{"compound": "Ge2Ni2Sr", "space_group": "I4/mmm", "system": "without spin polarization", "method": "DFT-r2SCAN", "V/N [A^3/atom]": 17.8}
{"compound": "C3In2N6", "space_group": "R-3c", "method": "DFT-HSE06", "lattice thermal conductivity along the a axis at 300 K from the Boltzmann transport equation with HSE06 [W/(m·K)]": 3.50, "HSE06 phonon thermal conductivity in the b direction at 300 K from Boltzmann transport theory [W/(m·K)]": 3.50, "c-axis lattice thermal conductivity at 300 K from the Boltzmann transport equation with HSE06 [W/(m·K)]": 6.81, "cutoff MFP giving half of the total lattice thermal conductivity at 300 K by the BTE with the HSE06 hybrid functional [nm]": 22.7, "HSE06-BTE average κ_lat at 300 K with no isotope scattering [W/(m·K)]": 4.60, "four-phonon scattering rate normalized to the total rate for heat-carrying phonons at 300 K (BTE at the HSE06 level) [%]": 27.7}
{"compound": "ScZr7", "space_group": "Immm", "method": "linear response in r²SCAN", "electron-phonon coupling constant λ": 0.32}
{"compound": "Cu4Te4Ti", "space_group": "I-42m", "method": "r²SCAN+rVV10", "lattice thermal conductivity along the most conductive direction at 300 K (BTE, r2SCAN) [W/(m·K)]": 4.95}
{"compound": "NaP", "space_group": "P212121", "method": "DFT-HSE06", "total magnetic moment per atom [μB/atom]": 0.00}
{"compound": "LiMnNiO4", "space_group": "Imma", "method": "DFT-r2SCAN", "remark": "without scattering by spins", "lattice thermal conductivity along the a axis at 300 K from the Boltzmann transport equation with r2SCAN [W/(m·K)]": 22.33, "lattice contribution to the thermal conductivity along b at 300 K (Boltzmann transport, r2SCAN meta-GGA) [W/(m·K)]": 22.77, "lattice thermal conductivity κ_L in the c direction at 300 K from the phonon BTE with the r2SCAN functional [W/(m·K)]": 17.05, "κ_L (avg., isotopically pure, 300 K, r2SCAN-BTE) [W/(m·K)]": 21.14, "lattice thermal conductivity along the most conductive direction at 300 K (BTE, r2SCAN) [W/(m·K)]": 22.77}
{"compound": "SnTe2(10-12) surface", "space_group": "P-3m1", "method": "r²SCAN+rVV10", "specific surface energy [J/m2]": 0.31}
{"compound": "murdochite-type MnNi6O8", "method": "r²SCAN+U, with HSE06's ε∞", "ω_max(Γ) with LO–TO splitting [cm-1]": 651}
{"compound": "NTi2Zr", "space_group": "P63/mmc", "method": "DFT-r2SCAN", "spin polarization of the current (negative for minority spin) [%]": 0.00, "min. plasma freq. over all directions [eV]": 2.17, "maximum plasma frequency over all directions [eV]": 3.90, "resistivity–mean free path product [10⁻¹⁶ Ω m²]": 11.4, "ρλ along the best axis [10⁻¹⁶ Ω m²]": 9.2, "ρλ along the worst axis [10⁻¹⁶ Ω m²]": 22.8}
{"compound": "Ag2CdGeS4", "space_group": "Pna21", "method": "DFT-r2SCAN", "incompressibility [GPa]": 59}
{"compound": "ThCr2Si2-type Co2LaSi2", "space_group": "I4/mmm", "method": "DFT-r2SCAN", "fraction of incident solar radiation absorbed by a flat surface [%]": 50, "visible light transmission (VLT) at 200 nm film thickness [%]": 0.00, "−ε_1/ε_2 at 555 nm": 0.00, "optical reflectivity at a wavelength of 555 nm [%]": 44}
{"compound": "Hg3Pb4", "space_group": "I4/mmm", "method": "DFT-r2SCAN", "total magnetic moment per atom [μB/atom]": 0.00}